Task: estimate the PBE0 result for the (C_O–Fᵢ) defect complex in m-zirconium dioxide (remark: C_O–F_i(0) can rearrange into a lower defect; the host may rearrange around C_O–F_i(0); C_O–F_i(-1) can rearrange into a lower defect; the host may rearrange around C_O–F_i(-1); C_O–F_i can rearrange into a lower defect).
Answer: (0/1-) acceptor level above the valence band 3.75 eV

Task: estimate the DD-RSH-CAM result for the v_Zn defect in RbZn₂BO₃Cl₂ [R32, #155].
Answer: (0/2-) transition level above the valence band 4.40 eV and (0/2-) transition level below the conduction band 4.32 eV

Task: estimate the HSE06 result for the (P_In–Se_P) defect complex in zinc-blende indium(III) phosphide [F-43m, #216] (remark: at or just beyond a band edge in HSE06).
Answer: (3+/2+) triple donor level above the valence band -0.02 eV and (3+/2+) triple donor level below the conduction band 1.37 eV

Task: estimate the HSE06 result for Mg on Na's site in Na14Cd2O9 [P-3] (site 6g at 0.04 0.36 0.09).
Answer: (1+/0) donor level above the valence band 2.79 eV and (1+/0) donor level below the conduction band 0.09 eV

Task: estimate the r²SCAN with HSE06 band edges result for interstitial H in Lu2O2(O2) [C2/m].
Answer: (1+/1-) transition level above the valence band 2.28 eV and (1+/1-) transition level below the conduction band 3.64 eV

Task: estimate the r²SCAN+rVV10 with HSE06 band edges result for Al on Si's site in SiSe2 [P21/c] (site 4e at 0.16 0.15 0.28) (remark: further charges may be stable).
Answer: (0/1-) acceptor level above the valence band 0.84 eV and (0/1-) acceptor level below the conduction band 2.25 eV

Task: estimate the HSE06 result for the Mg_Al defect in ordered Sc₀.₂₅Al₀.₇₅N [Cm, #8] (Wyckoff site 2a, x = 0.24, y = 0, z = 0.9).
Answer: (0/1-) acceptor level above the valence band 0.85 eV and (0/1-) acceptor level below the conduction band 4.18 eV

Task: estimate the r2SCAN result for Fe on Ga's site next to O on N's site in wurtzite GaN [P63mc].
Answer: (1+/0) donor level above the valence band 1.71 eV